Computed values

Si diffusion in bulk bcc W was studied in GGA-PBEsol (remark: the same calculation in r2SCAN missed its lab check), where its relative energy of substitutional Si, referenced to the most stable Si state there equals 0.00 eV and its energy of the Si_W–v_W pair above the most favourable Si configuration there equals 3.13 eV.